Computed values

| Compound | Space group | Method | CIELAB lightness | CIE a* | CIELAB b* | CIELAB chroma |
|---|---|---|---|---|---|---|
| tetragonal LaRu2As2 | No. 129 | r²SCAN | 75 | -1 | 10 | 10 |
| tetragonal LaPd12Bi3 | No. 123 | r²SCAN | 82 | 0.00 | 2 | 2 |
| PdPt2Ga6 | P-3m1 | r²SCAN | 87 | 0.00 | 27 | 27 |
| Hf3ZrN2 | P-3m1 | r²SCAN | 73 | -2 | 3 | 4 |
| orthorhombic HfZr2NiCu2Al3 | No. 38 | r²SCAN | 78 | 1 | 1 | 2 |
| orthorhombic NbV3C2 | No. 74 | r²SCAN | 78 | -1 | 2 | 2 |
| monoclinic AgIn3Bi | No. 11 | r2SCAN+rVV10 | 91 | 0.00 | -1 | 1 |
| orthorhombic ScNiSi2 | No. 71 | r²SCAN | 76 | 0.00 | 0.00 | 0.00 |